DFT results

formula & case & method & remark & q$_{Bader}$(Cu) [e] & sum of the Bader charges of the ligands [e] & outward displacement Δz of the copper atom [angstrom] & shortest Cu–surface bond length [angstrom] & number of bonds still linking the Cu atom to the surface \\
\hline
CuCl$_{2}$(001) slab & top Cu atom (originally bonded to 4 Cl) carrying 1 CH3CN, surface unit cell of 1.67 nm² & r2SCAN+rVV10 & a lower magnetic state may exist; a state may be metastable; another spin state is close in energy; includes a change of distant moments & 1.01 & 0.09 & 2.00 & 2.22 & 3 \\
Cu(111) with a single adatom & added Cu atom (originally bonded to 3 Cu) carrying 1 Cl and 1 PEt3, surface unit cell of 1.37 nm² & r2SCAN+rVV10 & - & 0.27 & -0.37 & 0.11 & 2.44 & 3 \\